Simulation summary

When a surface Zn atom (bonded to 3 O, and to N of the adsorbate; 1.1 Å below the adsorbate-free surface's top heavy atom) beside the adsorbed product of the step O-Sn(iPr)(NMe2)2* + H2O → O-Sn(iPr)(NMe2)(OH)* + HNMe2 (earlier: Sn(iPr)(NMe2)3 binds at O-H and loses NMe2 as HNMe2) on hydroxylated wurtzite ZnO(0001) (5.6 bridging OH/nm²) (coverage 0.92 per nm²) is calculated with r²SCAN ΔSCF on r²SCAN+rVV10 geometries (remark: its lab check passed, but had no case like this; the slab has an unscreened polarization field; the slab's own field lowers the top's lines by roughly 0.2 eV against the substrate's; the product may have lower forms), the Zn 2p3/2 BE shift from the substrate signal is 0.26 eV and the ΔBE_initial(Zn 2p3/2) vs. substrate peak is 0.26 eV.